Computed values

MACE-MPA-0 (machine-learned potential) run on LiRu2Si in Fm-3m (remark: without LO-TO splitting) finished: highest phonon wavenumber at q = 0 (without LO–TO splitting) = 425 cm^-1
PET-MAD-S 1.6+D3(BJ) (machine-learned potential) run on MgCd2ZnO4 in Pmm2 finished: lowest q = 0 optical phonon frequency ν_opt (minus sign if imaginary) = 58.17 cm^-1, directionally averaged lattice thermal conductivity κL at 300 K = 17.19 W/m·K, average κL at 300 K (isotopically pure) = 18.13 W/m·K